Simulation summary

Calculations on the germanium-vacancy pair (Ge_Si–V_O) in quartz (silica) (space group P3₂21, No. 154) (net spin moment: 0 μB for charge +2, 1 μB for charge +1) with DD-r2SCAN (remark: one charge is never the lowest (negative U); an unsure charge correction; such values missed their lab check) yield a relaxation energy (charge +2, from the geometry of charge +1) of 2.33 eV and a relaxation energy (charge +1, from the geometry of charge +2) of 3.37 eV.

With hybrid DFT (HSE06), we obtain for tellurium at the oxygen position (Te_O) in corundum (alumina) (net spin moment: 0 μB for charge +6, 1 μB for charge +5) (remark: it has rearranged away from the named sites; the same atoms are lower as another defect; an unsure charge correction; such values missed their lab check) a relaxation energy (charge +6, from the geometry of charge +5) of 1.50 eV, a Huang Rhys factor (charge +6, from the geometry of charge +5) of 38, an effective phonon energy (charge +6, along the +6/+5 configuration coordinate) of 32 meV, a relaxation energy (charge +5, from the geometry of charge +6) of 2.05 eV, a Huang Rhys factor (charge +5, from the geometry of charge +6) of 64 and an effective phonon energy (charge +5, along the +6/+5 configuration coordinate) of 27 meV.

With DFT (r2SCAN), we obtain for C on O's site in HfZrO4 (space group Pc) (on the O site with 2 Hf + 2 Zr neighbours at a mean 2.19 Å, net spin 0 μB at charge +2 and 1 μB at charge +1, in a metastable form at charge +2) (remark: one charge is never the lowest (negative U); such values missed their lab check) a relaxation energy (charge +2, from the geometry of charge +1) of 1.22 eV, a Huang Rhys factor (charge +2, from the geometry of charge +1) of 34, an effective phonon energy (charge +2, along the +2/+1 configuration coordinate) of 30 meV, a relaxation energy (charge +1, from the geometry of charge +2) of 1.30 eV, a Huang Rhys factor (charge +1, from the geometry of charge +2) of 36 and an effective phonon energy (charge +1, along the +2/+1 configuration coordinate) of 31 meV.

Calculations on the cadmium-vacancy pair (Cd_Ga–V_Ga) in wurtzite gallium nitride (net spin moment: 1 μB for charge +1, 0 μB for charge 0) with DFT (r2SCAN) (remark: the same atoms are lower as another defect; such values missed their lab check) yield a relaxation energy (charge +1, from the geometry of charge 0) of 0.38 eV, a Huang Rhys factor (charge +1, from the geometry of charge 0) of 9.6, an effective phonon energy (charge +1, along the +1/0 configuration coordinate) of 29 meV, a relaxation energy (charge 0, from the geometry of charge +1) of 0.51 eV, a Huang Rhys factor (charge 0, from the geometry of charge +1) of 12 and an effective phonon energy (charge 0, along the +1/0 configuration coordinate) of 35 meV.

With HISS, we obtain for zinc at the zirconium position (Zn_Zr) in baddeleyite (zirconia) (net spin moment: 2 μB for charge +2, 1 μB for charge +1) (remark: the same atoms are lower as another defect; one charge is never the lowest (negative U); such values missed their lab check) a relaxation energy (charge +2, from the geometry of charge +1) of 1.53 eV, a Huang Rhys factor (charge +2, from the geometry of charge +1) of 55, an effective phonon energy (charge +2, along the +2/+1 configuration coordinate) of 24 meV, a relaxation energy (charge +1, from the geometry of charge +2) of 1.58 eV, a Huang Rhys factor (charge +1, from the geometry of charge +2) of 57 and an effective phonon energy (charge +1, along the +2/+1 configuration coordinate) of 24 meV.

Calculations on a substitutional technetium dopant (Tc_C) in carbon (space group Fd3̄m, No. 227) (net spin moment: 2 μB for charge +1, 1 μB for charge 0) with hybrid DFT (HSE06) (remark: such values missed their lab check) yield a relaxation energy (charge +1, from the geometry of charge 0) of 0.04 eV, a Huang Rhys factor (charge +1, from the geometry of charge 0) of 0.40, an effective phonon energy (charge +1, along the +1/0 configuration coordinate) of 95 meV, a relaxation energy (charge 0, from the geometry of charge +1) of 0.04 eV, a Huang Rhys factor (charge 0, from the geometry of charge +1) of 0.40 and an effective phonon energy (charge 0, along the +1/0 configuration coordinate) of 96 meV.

With DD-r2SCAN, we obtain for the carbon-carbon pair (C_Si–C_Si) in β-silicon nitride (total spin moment of 1 μB in the -1 charge state and 0 μB in the -2 charge state, with a metastable structure in the -1 charge state) (remark: one charge is never the lowest (negative U); such values missed their lab check) a relaxation energy (charge -1, from the geometry of charge -2) of 0.89 eV, a Huang Rhys factor (charge -1, from the geometry of charge -2) of 11, an effective phonon energy (charge -1, along the -1/-2 configuration coordinate) of 75 meV, a relaxation energy (charge -2, from the geometry of charge -1) of 0.96 eV, a Huang Rhys factor (charge -2, from the geometry of charge -1) of 11 and an effective phonon energy (charge -2, along the -1/-2 configuration coordinate) of 82 meV.

Calculations on a gallium self-interstitial (Gaᵢ) in zinc-blende gallium phosphide (net spin moment: 0 μB for charge +1, 1 μB for charge 0) with hybrid DFT (HSE06) (remark: one charge is never the lowest (negative U); such values missed their lab check) yield a relaxation energy (charge +1, from the geometry of charge 0) of 1.03 eV.

Calculations on an antimony vacancy (V_Sb) in gallium antimonide-I (net spin moment: 0 μB for charge +1, 1 μB for charge 0) with DD-r2SCAN (remark: one charge is never the lowest (negative U); such values missed their lab check) yield a relaxation energy (charge +1, from the geometry of charge 0) of 0.36 eV and a relaxation energy (charge 0, from the geometry of charge +1) of 0.31 eV.

With DD-r2SCAN, we obtain for the bismuth-nickel pair (Bi_Si–Niᵢ) in diamond cubic silicon (space group Fd3̄m, No. 227) (net spin moment: 0 μB for charge +1, 1 μB for charge 0) (remark: the pair isn't bound at some charges; such values missed their lab check) a relaxation energy (charge +1, from the geometry of charge 0) of 0.03 eV, a Huang Rhys factor (charge +1, from the geometry of charge 0) of 0.98, an effective phonon energy (charge +1, along the +1/0 configuration coordinate) of 26 meV, a relaxation energy (charge 0, from the geometry of charge +1) of 0.02 eV, a Huang Rhys factor (charge 0, from the geometry of charge +1) of 0.92 and an effective phonon energy (charge 0, along the +1/0 configuration coordinate) of 23 meV.

Calculations on gold at the silicon position (Au_Si) in zinc-blende silicon carbide (net spin moment: 3 μB for charge 0, 2 μB for charge -1) with DD-r2SCAN (remark: the spin is unsure; such values missed their lab check) yield a relaxation energy (charge 0, from the geometry of charge -1) of 0.26 eV, a Huang Rhys factor (charge 0, from the geometry of charge -1) of 6.0, an effective phonon energy (charge 0, along the 0/-1 configuration coordinate) of 35 meV, a relaxation energy (charge -1, from the geometry of charge 0) of 0.25 eV, a Huang Rhys factor (charge -1, from the geometry of charge 0) of 5.5 and an effective phonon energy (charge -1, along the 0/-1 configuration coordinate) of 35 meV.

Calculations on iron at the silicon position (Fe_Si) in sinoite (disilicon dinitride oxide) (net spin moment: 4 μB for charge 0, 5 μB for charge -1) with HISS (remark: such values missed their lab check) yield a relaxation energy (charge 0, from the geometry of charge -1) of 0.88 eV, a Huang Rhys factor (charge 0, from the geometry of charge -1) of 11, an effective phonon energy (charge 0, along the 0/-1 configuration coordinate) of 66 meV, a relaxation energy (charge -1, from the geometry of charge 0) of 1.00 eV, a Huang Rhys factor (charge -1, from the geometry of charge 0) of 12 and an effective phonon energy (charge -1, along the 0/-1 configuration coordinate) of 75 meV.